First-principles data

## AgInSiS4 (I-4)
TASK results
computed E_g,dir^TASK − E_g,fund^TASK: 0.20 eV

## trigonal FOY
TASK results
computed E_g,dir^TASK − E_g,fund^TASK: 0.00 eV

## Li2O4SiSr (I-42m)
TASK results
computed E_g,dir^TASK − E_g,fund^TASK: 0.43 eV

## Ag4Al2O10Si3 (Pmm2)
TASK results
computed E_g,dir^TASK − E_g,fund^TASK: 0.15 eV

## Ag6Al2Ge2O9 (P1)
TASK results
computed E_g,dir^TASK − E_g,fund^TASK: 0.12 eV

## Li2O3Si (Cmc2_1)
TASK results
computed E_g,dir^TASK − E_g,fund^TASK: 0.29 eV